Calculated properties

1. SnAu4Pd5(115) surface (space group P-4m2): r2SCAN work function Φ 5.0 eV
2. NbZrLiN3(010) surface (space group Cmcm): PBEsol work function Φ 3.3 eV